Simulation summary

At the r2SCAN+rVV10 level, a loss peak (mostly the symmetric C-H stretch of CH3 bonded to N) in the infrared difference spectrum (after less before, reacting groups only, field normal to the surface, 20 cm-1 line width) of the step O-H* + O-Hf(C5H5)(NMe2)2* → (O)2Hf(C5H5)(NMe2)* + HNMe2 (earlier: HfCp(NMe2)3 binds at O-H and loses NMe2 as HNMe2) on amorphous SiO₂ with a surface OH density of 4.1 nm⁻² (1.5 nm² cell) (remark: not checked against measurements; one small patch, and a learned potential made the glass; the product may have lower forms) shows a lost infrared intensity, normalised to one cell and quoted for a single line of matching height of 140 km/mol.